Calculated properties

trigonal ditantalum nitride (10-10) on an orthorhombic iron diphosphide (010) substrate by r2SCAN+rVV10 with HSE06 band edges (remark: this method failed a lab check: a barrier's change between two metals on one substrate) -> electron barrier 0.296 eV, hole barrier 1.32 eV
cubic zinc aluminate (110) covered by cubic molybdenum(110) by r2SCAN+rVV10 (remark: this method failed a lab check: work of separation) -> work of separation 2.10 J/m²